We ran GGA-PBEsol on N at the Σ13 (431)[-111] symmetric tilt grain boundary in fcc Cu (one solute atom per 0.98 nm²) (remark: the same calculation in r2SCAN missed its lab check) and found that its E_seg at the most stable segregation site, relative to an interstitial site in bulk Cu (negative if bound) is -0.77 eV.